According to PBE0-D3(BJ)//ωB97X-D3(BJ), gaseous SnHBr3 (name: tribromohydridotin) (remark: not checked against measurements) has a vertical ionization energy of 10.36 eV, an adiabatic ionization energy (AIE) of 9.95 eV, a VEA of 0.88 eV, an adiabatic electron affinity EA_ad of 2.12 eV and a vertical electron detachment energy of the anion of 3.15 eV.
According to HSE06 hybrid DFT, Re3N in P-6m2 (remark: not checked against measurements) has a total Fermi surface area, summed over both spins of 35.1 Å⁻², a ⟨vF⟩ of 7.86 ×10⁵ m/s and a Fermi-level DOS per atom of 0.349 states/(eV atom).
At the LAK on r2SCAN geometries level, a Zn atom (bonded to 4 O at 1.93 to 2.06 Å) in amorphous InGaZnO4 (cooled at 270 K/ps) (defect-free, quenched sample 6) (remark: such values missed their lab check; a learned potential made the glass) shows a ⁶⁷Zn quadrupolar coupling constant C_Q of 40.2 MHz.
According to r2SCAN+rVV10, B1-phase GaN with Zr occupying 12.5% of the cation sites and 4.17% of the cation sites vacant for charge compensation (0 GPa, Ga40Zr6N48 quasirandom supercell, single configuration) has an average effective coordination number of Zr of 5.8, a mean bond length at Zr sites of 2.184 Å, an average effective coordination number of Ga of 5.7, a mean bond length at Ga sites of 2.104 Å, an average effective coordination number of N of 5.5 and a mean bond length at N sites of 2.116 Å.
At the r2SCAN with half a core hole level, an O atom (neighbours Zn at 2.05 Å (which has 4 O), Ga at 2.05 Å (5 O), In at 2.17 Å (5 O), In at 2.23 Å (5 O)) in In-Ga-Zn oxide (amorphous, 4:1:1 metal atomic ratio) (pristine structure from quench run 4, 1 eV line broadening, absolute energy scale set by the measured peak of ZnO) (remark: such values missed their lab check; a learned potential made the glass) shows a photon energy at which the O K-edge absorption cross section first reaches 0.25 Mb of 531.21 eV, an O K-edge absorption centroid position in the 528–548 eV window of 538.48 eV, a X-ray absorption peak energy Ep (O K edge, 1st of 3 peaks) of 534.6 eV, a hν at the 2nd of 3 O K-edge absorption maxima of 537.9 eV and an O K-edge absorption peak energy (3rd of 3 peaks) of 541.9 eV.
At the LAK on r2SCAN geometries level, a Zn atom (bonded to 4 O at 1.93 to 2.14 Å) in In-Ga-Zn oxide (amorphous, 1:1:4 metal atomic ratio) (melt-quench model no. 1, without defects) (remark: such values missed their lab check; a learned potential made the glass) shows a ⁶⁷Zn quadrupolar coupling constant C_Q of 34.0 MHz.
At the rev-vdW-DF2 level, cyclo[C(CH2CH3)(O)CCCHCHCH] adsorbed on Mo(321) shows a net QTAIM charge on the adsorbate of -2.25 e, a work function change upon adsorption at one adsorbate per 1.11 nm² of -0.50 eV and a top harmonic vibrational frequency of the adsorbed species of 3051 1/cm.
According to HSE06 hybrid DFT, a nearest-neighbor H(i)–Ge(Si) pair in Si (net spin moment: 1 μB for charge 0, 0 μB for charge -1, metastable defect configuration for charge 0) (remark: one charge is never the lowest (negative U); such barriers missed their lab check, and real ones can be far lower) has an electron capture barrier Eb (classical, CCD, initial charge state q = 0) of 0.75 eV, a Marcus electron-capture barrier, q = 0 of 0.61 eV and a Marcus barrier for valence-band hole capture by the -1 charge state of 0.15 eV.
At the harmonic transition-state theory on optB88-vdW//rev-vdW-DF2 level, the reaction SiH3SiH2SiH2* → SiH2SiH2* + SiH3* on Ru/Si-terminated CsCl-type RuSi(110) (remark: the same calculation in rev-vdW-DF2 missed its lab check on barriers; an adsorbate has partly split; the saddle has no imaginary mode on a rigid slab; an earlier saddle may be higher; further bonds break past the saddle) shows a 200 °C forward rate constant, log10(k/s⁻¹) of -0.1, a 300 °C forward rate constant, log10(k/s⁻¹) of 2.1 and a 400 °C forward rate constant, log10(k/s⁻¹) of 3.6.
At the HSE06 hybrid DFT level, an interstitial O2 molecule in amorphous In-Ga-Zn oxide (In:Ga:Zn = 2:1:3) (at a site beside a void where it rests at charge 0 as a triplet O2 molecule, with O bonded to Zn at 2.29 Å, and O bonded to In at 2.55 Å) (remark: a learned potential made the glass; not checked against measurements, and a related check on crystals missed; one site in one model; includes a lasting rearrangement of the glass) shows a trap depth Ec − Et (-2/0) of 1.10 eV and a trap depth Ec − Et (-2/-1) of 1.09 eV.
At the r2SCAN+rVV10 level, 3-hexyne adsorbed on amorphous SiO2 with 4.1 OH per nm² (1.45 nm² cell) (remark: one patch of a glass that a learned potential made; the slab has a lower form) shows an adsorption-induced change in cell dipole moment, positive with the positive end outward of 0.20 e Å, a zero-point energy correction to the adsorption energy of 0.03 eV and an entropy of adsorption in the harmonic approximation at 250 °C and 1 bar of -158 J/(mol K).
According to ωB97M-V/C-PCM//B3LYP-D4, Si–Cl bond cleavage in SiCl(OH)2-Cl by H2O in aqueous solution (3 additional explicit water molecules, pure water, associative mechanism) (remark: this method missed its lab check; the change with temperature is unreliable) has a log10 of the per-bond transition state theory rate in s⁻¹ at 80 °C in pure H2O of 6.4 and a log10 of the per-bond transition state theory rate in s⁻¹ at 160 °C in pure H2O of 6.1.
At the r2SCAN meta-GGA level, H_i defect in amorphous In-Ga-Zn oxide, cation ratio In:Ga:Zn = 2:1:1 (charge state q = -1, hydroxyl with r(O–Ga) = 2.12 Å, r(O–In) = 2.15, 2.27 Å and r(H···O) = 1.91 Å to the next O) (remark: a learned potential made the glass; this method's wavenumbers just missed their lab check) shows a ν_O-H (harmonic) of 3550 1/cm, an O–H bond length of 0.975 Å and a Bader charge of H of 0.60 e.
At the RPBE//rev-vdW-DF2 level, H* + TaCl2* → HCl* + TaCl* on Si-terminated TaSi2(10-12) (remark: this method puts whole depositions too far uphill) shows a ΔE_rxn (species adsorbed separately) of 0.98 eV.
At the rev-vdW-DF2 level, rhombohedral boron subnitride B13N2 (remark: has imaginary modes; its phonons are doubtful) shows a phonon cutoff frequency ν_max, excluding LO–TO splitting of 1495 1/cm, a phonon zero-point energy of 0.130 eV/atom and a lattice vibrational entropy at T = 298 K per mol of formula units of 117.3 J/(mol K).
At the DFT (PBEsol) level, Co at the symmetric [1-210] tilt grain boundary with (10-11) boundary plane in hcp Ru (one segregated atom for every 0.66 nm² of boundary) (remark: the same calculation in r2SCAN missed its lab check) shows a segregation energy at the most stable site, relative to a substitutional site in bulk Ru (negative = favorable segregation) of -0.44 eV.
According to PBE0-D3(BJ)//ωB97X-D3(BJ), the gas-phase dissociative ionization e⁻ + WF5(SMe) → WF4(SMe)⁺ + F + 2 e⁻ (remark: not checked against measurements) has a thermodynamic threshold energy at 0 K of 12.49 eV.
At the PBE0-D3(BJ)//ωB97X-D3(BJ) level, an intermediate of the gas-phase ligand exchange WH2Cp2 + AlH3 → WH3Cp + AlH2Cp (singlet, with both the old and the new bonds) (remark: not checked against measurements; strong spin-orbit coupling is left out) shows a ΔH(298 K) relative to separated reactants of -22.7 kJ/mol.
According to B2GP-PLYP-D3(BJ)//ωB97X-D3(BJ), the gas-phase ion-pair formation e⁻ + HfCl3(NC4H8) → HfCl3⁻ + NC4H8⁺ (rearranged) + e⁻ (ligand: pyrrolidino) (remark: not checked against measurements) has a thermodynamic threshold energy at 0 K of 8.19 eV.
At the r2SCAN+rVV10 + transition-state theory with a kT/h prefactor level, a Si dangling bond (backed by three C) near the interface of SiO2 on the polar faces of 4H-SiC (0.8 Å into the 4H-SiC from interface 1, the Si face, (0001), of 4H-SiC against SiO2, total charge 0, reaction: Si• + NH3 → Si-NH2 + H) (remark: one path at one site in one model; an end point may not be fully relaxed; more than one step, with one saddle converged; not checked against measurements) shows a log10(k_reverse [s⁻¹]) at 125 °C, incl. ZPE of 7.8 and a log10(k_reverse [s⁻¹]) at 400 °C, incl. ZPE of 10.1.
According to LAK on r2SCAN geometries, a Zn atom (bonded to 4 O; 3.90 Å from the defect) (the higher in coupling of 2 such) at an O vacancy (charge +2; the missing O was bonded to 1 In, 2 Ga and 1 Zn; nearest metals Ga at 2.4 Å, Zn at 2.5 Å, In at 2.5 Å, Ga at 2.8 Å and Ga at 3.6 Å) in In-Ga-Zn oxide (amorphous, 1:2:1 metal atomic ratio) (remark: such values missed their lab check; a learned potential made the glass) has a ⁶⁷Zn quadrupolar coupling constant C_Q of 23.2 MHz.
At the rev-vdW-DF2 level, the reaction SiH4* + Cl* → SiH3* + HCl* on Si-terminated ZrSi2(021) (axes c < a < b) (remark: not checked against measurements) shows a ΔE_rxn (species adsorbed separately) of 0.65 eV.
According to HISS, F_O in amorphous In-Ga oxide (In:Ga = 1:2) (3-fold O site, pre-defect distances 1.94/1.97 Å to Ga and 2.19 Å to In) (remark: a learned potential made the glass; not checked against measurements; one site in one model; includes a lasting rearrangement of the glass) has a trap depth Ec − Et (-1/+1) of -0.65 eV.
According to r2SCAN+rVV10, wurtzite-type GaN with calcium substituted on 4.17% and hafnium on 4.17% of the cation sites (0 GPa, Ga44Ca2Hf2N48 quasirandom supercell, single configuration) has a crystal density of 6.192 g/cm^3, an effective polar-mode frequency perpendicular to the c-axis of 543 1/cm and an effective polar phonon frequency along c of 509 1/cm.